Calculated properties

crystal	case	functional	remark	result
gaseous OsBr4	name: osmium tetrabromide	G0W0@ωB97X-D3(BJ)//ωB97X-D3(BJ)	not checked against measurements; a ground state's spin is unsure	binding energy of occupied level 1 (counted from the highest, with levels of like energy grouped) 8.6 eV; binding energy of occupied level 2 (counted from the highest, with levels of like energy grouped) 10.8 eV; binding energy of occupied level 3 (counted from the highest, with levels of like energy grouped) 11.9 eV; binding energy of occupied level 4 (counted from the highest, with levels of like energy grouped) 13.0 eV; binding energy of occupied level 5 (counted from the highest, with levels of like energy grouped) 13.3 eV; binding energy of occupied level 6 (counted from the highest, with levels of like energy grouped) 13.9 eV
gaseous RuHF	name: fluorohydridoruthenium	G0W0@ωB97X-D3(BJ)//ωB97X-D3(BJ)	not checked against measurements; a ground state's spin is unsure	binding energy of occupied level 1 (counted from the highest, with levels of like energy grouped) 9.7 eV; binding energy of occupied level 2 (counted from the highest, with levels of like energy grouped) 10.0 eV; binding energy of occupied level 3 (counted from the highest, with levels of like energy grouped) 11.2 eV; binding energy of occupied level 4 (counted from the highest, with levels of like energy grouped) 11.3 eV; binding energy of occupied level 5 (counted from the highest, with levels of like energy grouped) 11.9 eV; binding energy of occupied level 6 (counted from the highest, with levels of like energy grouped) 12.1 eV
gaseous GaCl2(NC4H8)	name: dichloro(pyrrolidino)gallium	G0W0@ωB97X-D3(BJ)//ωB97X-D3(BJ)	-	binding energy of occupied level 1 (counted from the highest, with levels of like energy grouped) 9.0 eV
gaseous VF5	name: vanadium pentafluoride	G0W0@ωB97X-D3(BJ)//ωB97X-D3(BJ)	not checked against measurements	binding energy of occupied level 1 (counted from the highest, with levels of like energy grouped) 15.1 eV; binding energy of occupied level 2 (counted from the highest, with levels of like energy grouped) 15.4 eV; binding energy of occupied level 3 (counted from the highest, with levels of like energy grouped) 16.3 eV; binding energy of occupied level 4 (counted from the highest, with levels of like energy grouped) 16.9 eV; binding energy of occupied level 5 (counted from the highest, with levels of like energy grouped) 17.5 eV; binding energy of occupied level 6 (counted from the highest, with levels of like energy grouped) 18.1 eV
gaseous InCl2(StBu)	name: (tert-butanethiolato)dichloroindium	G0W0@ωB97X-D3(BJ)//ωB97X-D3(BJ)	-	binding energy of occupied level 1 (counted from the highest, with levels of like energy grouped) 9.6 eV
gaseous OsOF3	name: trifluorooxoosmium	G0W0@ωB97X-D3(BJ)//ωB97X-D3(BJ)	not checked against measurements	binding energy of occupied level 1 (counted from the highest, with levels of like energy grouped) 11.2 eV; binding energy of occupied level 2 (counted from the highest, with levels of like energy grouped) 11.6 eV; binding energy of occupied level 3 (counted from the highest, with levels of like energy grouped) 11.6 eV; binding energy of occupied level 4 (counted from the highest, with levels of like energy grouped) 14.5 eV; binding energy of occupied level 5 (counted from the highest, with levels of like energy grouped) 15.1 eV; binding energy of occupied level 6 (counted from the highest, with levels of like energy grouped) 15.5 eV
gaseous GaMeF2	name: difluoro(methyl)gallium	G0W0@ωB97X-D3(BJ)//ωB97X-D3(BJ)	-	binding energy of occupied level 1 (counted from the highest, with levels of like energy grouped) 12.4 eV
gaseous Zn(dmae)2	name: bis(2-dimethylaminoethoxo)zinc	G0W0@ωB97X-D3(BJ)//ωB97X-D3(BJ)	-	binding energy of occupied level 1 (counted from the highest, with levels of like energy grouped) 8.4 eV
gaseous WFCl	name: chlorofluorotungsten	G0W0@ωB97X-D3(BJ)//ωB97X-D3(BJ)	not checked against measurements; a ground state's spin is unsure	binding energy of occupied level 1 (counted from the highest, with levels of like energy grouped) 7.7 eV; binding energy of occupied level 2 (counted from the highest, with levels of like energy grouped) 9.3 eV; binding energy of occupied level 3 (counted from the highest, with levels of like energy grouped) 9.5 eV; binding energy of occupied level 4 (counted from the highest, with levels of like energy grouped) 13.1 eV; binding energy of occupied level 5 (counted from the highest, with levels of like energy grouped) 13.9 eV; binding energy of occupied level 6 (counted from the highest, with levels of like energy grouped) 16.0 eV
gaseous WPhCl5	name: pentachloro(phenyl)tungsten	G0W0@ωB97X-D3(BJ)//ωB97X-D3(BJ)	not checked against measurements	binding energy of occupied level 1 (counted from the highest, with levels of like energy grouped) 9.2 eV; binding energy of occupied level 2 (counted from the highest, with levels of like energy grouped) 9.5 eV; binding energy of occupied level 3 (counted from the highest, with levels of like energy grouped) 10.4 eV; binding energy of occupied level 4 (counted from the highest, with levels of like energy grouped) 11.0 eV; binding energy of occupied level 5 (counted from the highest, with levels of like energy grouped) 11.7 eV; binding energy of occupied level 6 (counted from the highest, with levels of like energy grouped) 12.2 eV
gaseous Ta(OEt)	name: ethoxotantalum	G0W0@ωB97X-D3(BJ)//ωB97X-D3(BJ)	not checked against measurements	binding energy of occupied level 1 (counted from the highest, with levels of like energy grouped) 6.3 eV; binding energy of occupied level 2 (counted from the highest, with levels of like energy grouped) 6.5 eV; binding energy of occupied level 3 (counted from the highest, with levels of like energy grouped) 7.6 eV; binding energy of occupied level 4 (counted from the highest, with levels of like energy grouped) 11.8 eV; binding energy of occupied level 5 (counted from the highest, with levels of like energy grouped) 13.9 eV; binding energy of occupied level 6 (counted from the highest, with levels of like energy grouped) 14.2 eV
gaseous SiCl(NH2)	name: amidochlorosilicon	G0W0@ωB97X-D3(BJ)//ωB97X-D3(BJ)	-	binding energy of occupied level 1 (counted from the highest, with levels of like energy grouped) 9.6 eV; binding energy of occupied level 2 (counted from the highest, with levels of like energy grouped) 11.0 eV; binding energy of occupied level 3 (counted from the highest, with levels of like energy grouped) 11.9 eV; binding energy of occupied level 4 (counted from the highest, with levels of like energy grouped) 12.3 eV; binding energy of occupied level 5 (counted from the highest, with levels of like energy grouped) 14.0 eV; binding energy of occupied level 6 (counted from the highest, with levels of like energy grouped) 17.6 eV
gaseous InMe(PH3)	name: methyl(phosphine)indium	G0W0@ωB97X-D3(BJ)//ωB97X-D3(BJ)	-	binding energy of occupied level 1 (counted from the highest, with levels of like energy grouped) 7.2 eV
gaseous SnCl	name: tin monochloride	G0W0@ωB97X-D3(BJ)//ωB97X-D3(BJ)	not checked against measurements	binding energy of occupied level 1 (counted from the highest, with levels of like energy grouped) 7.2 eV; binding energy of occupied level 2 (counted from the highest, with levels of like energy grouped) 10.8 eV; binding energy of occupied level 3 (counted from the highest, with levels of like energy grouped) 11.3 eV; binding energy of occupied level 4 (counted from the highest, with levels of like energy grouped) 11.5 eV; binding energy of occupied level 5 (counted from the highest, with levels of like energy grouped) 11.7 eV; binding energy of occupied level 6 (counted from the highest, with levels of like energy grouped) 14.8 eV
gaseous MoF2Cl2	name: dichlorodifluoromolybdenum	G0W0@ωB97X-D3(BJ)//ωB97X-D3(BJ)	not checked against measurements	binding energy of occupied level 1 (counted from the highest, with levels of like energy grouped) 9.6 eV; binding energy of occupied level 2 (counted from the highest, with levels of like energy grouped) 12.1 eV; binding energy of occupied level 3 (counted from the highest, with levels of like energy grouped) 12.5 eV; binding energy of occupied level 4 (counted from the highest, with levels of like energy grouped) 12.6 eV; binding energy of occupied level 5 (counted from the highest, with levels of like energy grouped) 12.9 eV; binding energy of occupied level 6 (counted from the highest, with levels of like energy grouped) 13.0 eV
gaseous AlCl2(dmae)	name: dichloro(2-dimethylaminoethoxo)aluminium	G0W0@ωB97X-D3(BJ)//ωB97X-D3(BJ)	-	binding energy of occupied level 1 (counted from the highest, with levels of like energy grouped) 10.3 eV
gaseous SnOCl2	name: dichlorooxotin	G0W0@ωB97X-D3(BJ)//ωB97X-D3(BJ)	-	binding energy of occupied level 1 (counted from the highest, with levels of like energy grouped) 10.7 eV
gaseous MoCp	name: (cyclopentadienyl)molybdenum	G0W0@ωB97X-D3(BJ)//ωB97X-D3(BJ)	not checked against measurements	binding energy of occupied level 1 (counted from the highest, with levels of like energy grouped) 6.2 eV; binding energy of occupied level 2 (counted from the highest, with levels of like energy grouped) 6.2 eV; binding energy of occupied level 3 (counted from the highest, with levels of like energy grouped) 7.8 eV; binding energy of occupied level 4 (counted from the highest, with levels of like energy grouped) 8.0 eV; binding energy of occupied level 5 (counted from the highest, with levels of like energy grouped) 8.7 eV; binding energy of occupied level 6 (counted from the highest, with levels of like energy grouped) 9.6 eV
gaseous Ta(OH)3	name: trihydroxotantalum	G0W0@ωB97X-D3(BJ)//ωB97X-D3(BJ)	not checked against measurements	binding energy of occupied level 1 (counted from the highest, with levels of like energy grouped) 6.0 eV; binding energy of occupied level 2 (counted from the highest, with levels of like energy grouped) 12.3 eV; binding energy of occupied level 3 (counted from the highest, with levels of like energy grouped) 12.9 eV; binding energy of occupied level 4 (counted from the highest, with levels of like energy grouped) 17.5 eV; binding energy of occupied level 5 (counted from the highest, with levels of like energy grouped) 18.3 eV; binding energy of occupied level 6 (counted from the highest, with levels of like energy grouped) 30.7 eV
gaseous InBr3(CO)	name: tribromo(carbonyl)indium	G0W0@ωB97X-D3(BJ)//ωB97X-D3(BJ)	-	binding energy of occupied level 1 (counted from the highest, with levels of like energy grouped) 10.7 eV
gaseous BCl2(NH3)	name: amminedichloroboron	G0W0@ωB97X-D3(BJ)//ωB97X-D3(BJ)	not checked against measurements	binding energy of occupied level 1 (counted from the highest, with levels of like energy grouped) 6.9 eV; binding energy of occupied level 2 (counted from the highest, with levels of like energy grouped) 10.8 eV; binding energy of occupied level 3 (counted from the highest, with levels of like energy grouped) 11.3 eV; binding energy of occupied level 4 (counted from the highest, with levels of like energy grouped) 11.5 eV; binding energy of occupied level 5 (counted from the highest, with levels of like energy grouped) 11.9 eV; binding energy of occupied level 6 (counted from the highest, with levels of like energy grouped) 12.5 eV
gaseous BCl(OMe)	name: chloro(methoxo)boron	G0W0@ωB97X-D3(BJ)//ωB97X-D3(BJ)	not checked against measurements	binding energy of occupied level 1 (counted from the highest, with levels of like energy grouped) 8.6 eV; binding energy of occupied level 2 (counted from the highest, with levels of like energy grouped) 11.9 eV; binding energy of occupied level 3 (counted from the highest, with levels of like energy grouped) 12.1 eV; binding energy of occupied level 4 (counted from the highest, with levels of like energy grouped) 12.4 eV; binding energy of occupied level 5 (counted from the highest, with levels of like energy grouped) 13.3 eV; binding energy of occupied level 6 (counted from the highest, with levels of like energy grouped) 13.3 eV
gaseous CF3COOH	name: trifluoroacetic acid	G0W0@ωB97X-D3(BJ)//ωB97X-D3(BJ)	-	binding energy of occupied level 1 (counted from the highest, with levels of like energy grouped) 12.2 eV; binding energy of occupied level 2 (counted from the highest, with levels of like energy grouped) 13.4 eV; binding energy of occupied level 3 (counted from the highest, with levels of like energy grouped) 15.1 eV; binding energy of occupied level 4 (counted from the highest, with levels of like energy grouped) 15.8 eV; binding energy of occupied level 5 (counted from the highest, with levels of like energy grouped) 16.3 eV; binding energy of occupied level 6 (counted from the highest, with levels of like energy grouped) 16.9 eV
gaseous Si(SiH3)2	name: bis(silyl)silicon	G0W0@ωB97X-D3(BJ)//ωB97X-D3(BJ)	-	binding energy of occupied level 1 (counted from the highest, with levels of like energy grouped) 8.8 eV; binding energy of occupied level 2 (counted from the highest, with levels of like energy grouped) 9.7 eV; binding energy of occupied level 3 (counted from the highest, with levels of like energy grouped) 12.3 eV; binding energy of occupied level 4 (counted from the highest, with levels of like energy grouped) 12.9 eV; binding energy of occupied level 5 (counted from the highest, with levels of like energy grouped) 14.9 eV; binding energy of occupied level 6 (counted from the highest, with levels of like energy grouped) 17.5 eV